First-principles data

KRhH₂F₈ (No. 2) by r²SCAN+rVV10 => Bader volume averaged over K sites 19.5 Å3, Bader volume averaged over Rh sites 9.5 Å3, Bader volume averaged over H sites 1.1 Å3, Bader volume averaged over F sites 15.1 Å3
CoMgCuO<sub>4</sub> (Imma) by r²SCAN+U => b-axis electron effective mass 1.1 mₑ, electron effective mass along the a axis 1.3 mₑ, effective mass of electrons along the crystallographic c axis 9.3 mₑ